Q: What does r2SCAN+rVV10 give for hexagonal nickel chloride in P63mc?
A: The unit-cell parameter a is 3.450 Å and the c lattice constant is 11.43 Å.

Task: estimate the r²SCAN result for Hf_Nb in trigonal Nb2Ta6Ti in P-3m1 (site fraction 1/8).
Answer: unit-cell parameter a 4.659 Å, c lattice constant 8.624 Å, average distance from the dopant site to its 8 nearest neighbors 2.921 Å and relative variation of the volume per atom 0.564 %

Task: estimate the r²SCAN result for tetragonal Ge4Pd5Pt4 in I4/m.
Answer: unit-cell parameter a 10.04 Å, c lattice constant 3.947 Å, ρ_calc 13.39 g/cc, ⟨dNN⟩ 2.514 Å and minimum interatomic distance 2.488 Å

Q: What does r²SCAN give for Mn_Fe in tetragonal Fe4Pd5 in I4/mmm (site fraction 1/12)?
A: The unit-cell parameter a is 8.009 Å, the c lattice constant is 3.923 Å, the average distance from the dopant site to its 12 nearest neighbors is 2.717 Å and the relative variation of the volume per atom is 0.623 %.